{"formula": "HfPdZnSi2", "sg": "I-4m2", "xc": "DFT (PBEsol)", "bulk modulus B0 [GPa]": 158}
{"formula": "Ag₃In", "sg": "Pmm2", "xc": "r2SCAN meta-GGA", "remark": "doubtful: the cells may differ in a second way, such as a distortion that only some of them made, so their differences needn't come from the stated change", "average Fermi velocity [10⁵ m/s]": 10.59, "ħω_p (directional average) [eV]": 7.963, "product of resistivity and electron mean free path, averaged over directions [10⁻¹⁶ Ω m²]": 10.43}
{"formula": "Ba₂SbBr", "sg": "P4/mmm", "xc": "r2SCAN meta-GGA", "lowest zone-center optical phonon frequency (negative if imaginary) [cm⁻¹]": 34.88}
{"formula": "BaCaS₂", "sg": "R3̄m", "case": "(0001) plane strained biaxially by -0.8%", "xc": "r2SCAN meta-GGA", "strain-induced change in total energy [meV/atom]": 1.006, "average of the two in-plane principal stresses (tension taken as positive) [GPa]": -0.730}
{"formula": "Ba₂RuZnN", "sg": "P4/mmm", "xc": "HSE06 hybrid DFT", "formation enthalpy [eV atom⁻¹]": -0.26}
{"formula": "CaHgBr₂", "sg": "R3̄m", "xc": "DFT (PBEsol)", "lowest zone-center optical phonon frequency (negative if imaginary) [cm⁻¹]": 14.81, "average ε∞": 3.599, "n_avg (long-wavelength limit, mean over directions)": 1.897, "Δn (ne − no)": -0.056}
{"formula": "ScCdAlO4", "sg": "R3m", "xc": "r2SCAN meta-GGA", "remark": "doubtful", "directional harmonic mean hole mass ⟨1/mh*⟩⁻¹ [mₑ]": 2.850}
{"formula": "MgHgS₂", "sg": "R3̄m", "xc": "r2SCAN+D3(BJ)", "V/N [Å³/atom]": 23.6}